When Y at the Hf position (next to 6 Si and 4 Ta) in TaHfSi (No. 38) (x_Y = 25%) is calculated with WC (remark: doubtful: the average over energy may be far from the value at the Fermi level itself, and can even change the other way), the density of states within about 0.4 eV of the Fermi level is 0.649 states/eV per atom.
We ran PBE+D3(BJ) on a sheet of ZrSnSe2Te2 (Pm) (1 layer) and found that its calculated band gap is 0.00 eV.
We ran HSE06@PBE on the (110) face of HfNF (No. 216) (9.1 Å thick film) and found that its calculated smallest direct gap is 4.512 eV.
We ran optB86b-vdW on the (010) surface of Nb2As3P (Cm) (6.7 Å film) (remark: doubtful: it includes the strain energy of another functional's geometry) and found that its surface energy is 1.87 J/m².
We ran DFT (PBEsol) on GeSi3 (P1) and found that its calculated widest gap near the Fermi level is 0.407 eV and its calculated gap between filled and empty levels is 0.407 eV.
When an atomically thin sheet of GeSe2 (No. 164) (4 layers thick) is calculated with PBE+D3(BJ), the cleavage energy is 0.40 J/m².
We ran HSE06 hybrid DFT on an atomically thin sheet of As2Se3 (No. 12) (2 layers thick) and found that its calculated band gap is 1.23 eV. As measured, bulk As2Se3 (amorphous) has an optical gap of 1.76 eV (298 K, Tauc gap).
When the (100) surface of rutile SnO2 (P42/mnm) (9.6 Å film) is calculated with DFT (PBE), the electron affinity is 6.51 eV. In experiments on SnO2 (P42/mnm), the electron affinity is 4.8 eV.
We ran DFT-LDA on an atomically thin sheet of 2H-SnS2 (2 layers thick) (remark: doubtful: differences from other cells or methods may come from unequal k-meshes, smearings or other settings) and found that its electron effective mass is 0.37 electron masses.
We ran MEAM (force field) on the (100) face of Fe6Mn (No. 12) (4.4 Å thick film) and found that its surface energy is 2.39 J/m².
We ran DFT-LDA on Ge at the P position in ordered Ga0.5Al0.5P0.5Sb0.5 (No. 160) (on 1 of 7 sublattice sites) and found that its density of states within about 0.4 eV of the Fermi level is 0.130 states/eV per atom.
We ran PET-OMAD-S (machine-learned potential) on the (100) face of ordered Hf0.5Zr0.5Au2 (No. 12) (13.1 Å thick film) and found that its surface energy is 1.63 J/m².
We ran AM05 on Pd2LaSb2 (No. 129) and found that its density of states within about 0.2 eV of the Fermi level is 0.370 states/eV per atom.
When Sb2S2Te (No. 8) is calculated with HSE06@PBE, the calculated band gap is 0.74 eV.
We ran DFT-LDA on a (010)-oriented film of CuCoSi2 (slab thickness of about 12 Å, indexed in the ordered cell, Cu atoms nearest the surface replaced with Au) and found that its work function is 4.61 eV.
We ran DFT-LDA on wurtzite MgO (No. 186) and found that its calculated smallest direct gap is 3.243 eV. When MgO (magnesia, Fm-3m) is measured, the band gap is 7.8 eV.
When Bi substituting for Se (site 6 of 6) in SnGe7Se8 (Cm) (1 in 16) is calculated with PET-OMat-S (machine-learned potential) (remark: doubtful: it includes the strain energy of another functional's geometry), the substitution energy is 1.56 eV.
We ran TPSS on Ti2SiGe (P-6m2) and found that its density of states within about 0.4 eV of the Fermi level is 0.546 states/eV per atom.
We ran PBE+D3(BJ) on MoTiS4 (No. 8) and found that its density of states within about 0.2 eV of the Fermi level is 0.574 states/eV per atom.
We ran MACE-MPA-0 (machine-learned potential) on ordered FeSe0.5Te0.5 (No. 59) and found that its lowest optical phonon at the zone centre (negative if imaginary) is -49.68 cm⁻¹.
When an atomically thin sheet of BN (No. 187) (1 ML) is calculated with rVV10, the cleavage energy is 0.39 J/m².
We ran HSE06@PBE on the (11-20) face of Ca2NBr (No. 166) (3.7 Å thick film) and found that its calculated band gap is 1.96 eV.
When the (11-20) face of ordered Cd0.5Zn0.5O (No. 156) (10.1 Å thick film) is calculated with DFT (PBEsol), the ionization energy is 5.78 eV.
We ran revPBE on ordered Hf0.125Zr0.125Ti0.75N (No. 38) and found that its formation energy is -1.76 eV per atom.
We ran HSE06@PBE on ordered W0.5Mo0.5O3 (No. 26) and found that its calculated smallest direct gap is 3.979 eV.
We ran DFT (PBEsol) on VSiC2 (No. 156) and found that its lowest optical phonon at the zone centre (negative if imaginary) is 106.3 cm⁻¹.
When Si at the Al position (site 1 of 2) in hexagonal Laves phase Al2Zr (on 1 of 24 sublattice sites) is calculated with DFT-LDA (remark: doubtful: it includes the strain energy of another functional's geometry), the substitution energy is 0.09 eV.
When the (0001) surface of A-type Y2O3 (P-3m1) (11.8 Å film) is calculated with DFT (PBE), the electron affinity is 2.19 eV. In the lab, Y2O3 (Ia-3) shows an electron affinity of 1.84 eV.
When Al at the Zn position in L12 Zn3Nb (on 1 of 24 sublattice sites) is calculated with DFT (PBEsol), the substitution energy is -0.68 eV.
When ordered Hg0.5Zn0.25Cd0.25Te (No. 121) is calculated with r2SCAN meta-GGA, the hole mass (harmonic mean over directions) is 0.083 m_e and the energy of mixing from HgZnTe2 and HgCdTe2 in the P-4m2 structure is -1.799 meV/atom.
When the (010) face of sinoite (Si2N2O) (11.0 Å thick film) is calculated with DFT (PBEsol), the calculated band gap is 3.25 eV.
When the (010) surface of CoNiGeSi (Pmc21) (11.6 Å film) is calculated with DFT (PBEsol), the surface energy is 2.22 J/m².